DFT results

Formula & Symmetry & Method & Remark & Result \\
\hline
Zr$_{5}$N$_{2}$ (311) & C2/c, #15 & DFT (r2SCAN) & - & surface energy γ 2.11 J/m^2 \\
ordered Mg$_{0.5}$Cd$_{0.5}$Br$_{2}$ & R$\bar{3}$m, #166 & hybrid DFT (HSE06) & - & formation energy per atom -1.33 eV atom⁻¹ \\
epsilon-dititanium nitride (110) & - & DFT (r2SCAN) & on (110), with the saddle 1.18 eV below the gas & r2SCAN H$_{2}$O(g) dissociative chemisorption barrier 0.00 eV \\
ordered AgTa$_{0.5}$Nb$_{0.5}$O$_{3}$ & P4/mmm, #123 & hybrid DFT (HSE06) & - & formation energy per atom -2.00 eV atom⁻¹ \\
Lu$_{2}$WO$_{6}$ & P2/c, #13 & the study of doping limits (r²SCAN, against HSE06's band edges) & - & p-type Fermi-level pinning energy above the valence-band maximum 1.50 eV \\
Sc$_{4}$Mg$_{3}$ & I4/mmm, #139 & r²SCAN+rVV10 & - & formation energy per atom -0.04 eV atom⁻¹ \\
Zr$_{3}$Nb$_{2}$Ge$_{3}$ & P6$_{3}$/mcm, #193 & RPBE & −1.99 eV on another face & RPBE adsorption energy of CO -2.323 eV \\
Sr$_{5}$Si$_{3}$ & I4/mcm, #140 & DFT (r2SCAN) & - & net spin moment 0.00 μB per atom \\